First-principles data

Compound, Symmetry, Case, Method, Remark, Work function [eV], experiment
WMoS₃Se, -, "Sc substituting for Mo (ScMo) in a sheet, 16.7% Sc-doped", DFT (r2SCAN), doubtful, 5.89, -
bcc Au, -, "(110) face, film thickness 9.2 Å", DFT (r2SCAN), -, 5.13, "Au (fcc, Fm-3m): work function 5.2 eV (single crystal, (110) face)"
ScCoSi, "Pnma, #62", "(010) face, film thickness 3.9 Å", DFT-PBEsol, -, 3.51, -
InGaS₃, "C2/m, #12", "(001) face, film thickness 21.0 Å", DFT (LDA), -, 5.71, -
HfZr2N3, I4/mmm, "(001) surface, 20.6 Å film", DFT (r2SCAN), -, 1.95, -
BiInSe₃, -, "Ca substituting for In (CaIn) in a sheet, in-plane ε_xx = ε_yy = -0.8%, 1/7 substitution", DFT (r2SCAN), doubtful, 6.60, -
LaPd₂In, "P6₃/mmc, #194", "(101̄0) face, film thickness 12.0 Å", DFT-PBE, -, 3.21, -
ZrMoTe₈, "P422, #89", "(100) face, film thickness 13.1 Å", DFT-PBE, -, 4.76, -